Computed values

Formula, Symmetry, Case, Method, Remark, Result
Hf3VSi4Ge4, No. 21, -, DFT-PBEsol, -, DOS near E_F (about ±0.4 eV) 0.305 states/eV per atom; mixing energy relative to VSiGe and HfSiGe in the F222 structure 22.34 meV per atom
TiCo4Al, No. 216, -, DFT-PBEsol, -, DOS near E_F (about ±0.4 eV) 1.292 states/eV per atom
TiSnSe4, -, sheet, DFT-PBEsol, -, DOS near E_F (about ±0.4 eV) 0.315 states/eV per atom
CoPt2NiSi4, Pm, "neutral Co-on-Pt antisite (next to 2 Co, 2 Pt and 6 Si), 32-atom cell", DFT-PBEsol, -, DOS near E_F (about ±0.4 eV) 0.277 states/eV per atom
ZrPtS2Se2, No. 156, -, DFT (LDA), -, DOS near E_F (about ±0.4 eV) 0.145 states/eV per atom
TaNSe, No. 14, -, WC, -, DOS near E_F (about ±0.4 eV) 0.138 states/eV per atom
HfZrV4H8, No. 82, -, DFT (r2SCAN), -, DOS near E_F (about ±0.4 eV) 0.451 states/eV per atom
SrHfZn4Sb4, No. 10, "In(Zn) (7-fold site), dopant: In, 25%", DFT-PBEsol, -, DOS near E_F (about ±0.4 eV) 0.389 states/eV per atom
Ag2PdH4, No. 139, -, DFT (r2SCAN), -, DOS near E_F (about ±0.4 eV) 0.033 states/eV per atom
SnPtTe4, No. 10, -, SCAN, -, DOS near E_F (about ±0.4 eV) 0.378 states/eV per atom
SiSn, No. 40, "Ge(Si) (3-fold site), 1 of 16 replaced", DFT-PBEsol, -, DOS near E_F (about ±0.4 eV) 0.404 states/eV per atom
Ge2SbAuTe5, P3m1, "Bi substituting for Ge (site 1 of 2), 1 in 8", DFT (r2SCAN), -, DOS near E_F (about ±0.4 eV) 0.479 states/eV per atom
C11b NbSi2, -, "Ga(Si), 1 of 18 replaced", DFT-PBEsol, -, DOS near E_F (about ±0.4 eV) 0.383 states/eV per atom
Zr2NbSiN2, Cm, -, DFT-PBEsol, -, DOS near E_F (about ±0.4 eV) 0.438 states/eV per atom
Hf2V2GeSi, No. 99, "Mo(V), 1 of 8 replaced", optB86b-vdW, -, DOS near E_F (about ±0.4 eV) 0.439 states/eV per atom
Sn3Si5, No. 160, -, DFT-PBE, -, DOS near E_F (about ±0.4 eV) 0.053 states/eV per atom
Hg2PbSn, No. 65, -, DFT (r2SCAN), -, DOS near E_F (about ±0.4 eV) 0.408 states/eV per atom
ReMoO6, No. 99, "vanadium incorporated on the Mo sublattice, 1 of 4 replaced", RPBE, -, DOS near E_F (about ±0.4 eV) 0.158 states/eV per atom
HfZr, No. 166, "V(Zr)^{×}, 32-atom supercell", DFT-PBEsol, -, DOS near E_F (about ±0.4 eV) 1.406 states/eV per atom
romarchite (SnO), -, "Ga(Sn), 1 of 16 replaced", r²SCAN+rVV10, -, DOS near E_F (about ±0.4 eV) 0.085 states/eV per atom
Ti3PdSi4, Pm, "Bi substituting for Si (site 4 of 4), 6.25% Bi", DFT-PBEsol, -, DOS near E_F (about ±0.4 eV) 0.528 states/eV per atom
α-WB, I41/amd, "(110) surface, 5.5 Å film", DFT-PBEsol, -, DOS near E_F (about ±0.4 eV) 0.456 states/eV per atom
W2HfMoS4Se4, No. 6, -, r²SCAN+rVV10, doubtful, DOS near E_F (about ±0.4 eV) 0.291 states/eV per atom
TaNbN, No. 157, -, LAK, -, DOS near E_F (about ±0.4 eV) 0.359 states/eV per atom
ReTcO6, No. 123, "Re(Tc)^{×}, 32-atom supercell", DFT-PBEsol, -, DOS near E_F (about ±0.4 eV) 0.244 states/eV per atom
ZrTa5C6, P-3m1, -, optB88-vdW, -, DOS near E_F (about ±0.4 eV) 0.298 states/eV per atom
MoN, No. 194, "W(Mo) (site 2 of 2), dopant: W, 6.25%", DFT-PBE, -, DOS near E_F (about ±0.4 eV) 0.442 states/eV per atom
GdRuPdSi2, I-4m2, "neutral Si-on-Pd antisite, 25-atom cell", DFT-PBE, -, DOS near E_F (about ±0.4 eV) 0.567 states/eV per atom; electron spin polarization in an energy window around E_F -12.20 %; net magnetic moment of the simulation cell (spin only) 35.25 μB; largest on-site spin moment 6.968 μB
Hf2Ta3Nb3C8, Cm, "O substituting for C (site 1 of 8), 6.25% O", DFT-PBE, -, DOS near E_F (about ±0.4 eV) 0.297 states/eV per atom
TiW, No. 221, -, DFT (r2SCAN), -, DOS near E_F (about ±0.4 eV) 1.437 states/eV per atom
HfVN2, No. 156, "N(i)^{×}, biaxially strained by +2.4% in the (0001) plane, cell of 36 atoms", DFT-PBEsol, -, DOS near E_F (about ±0.4 eV) 0.508 states/eV per atom
Ag6InSn, No. 25, "V(Sn)^{×}, 32-atom supercell", RPBE, -, DOS near E_F (about ±0.4 eV) 0.283 states/eV per atom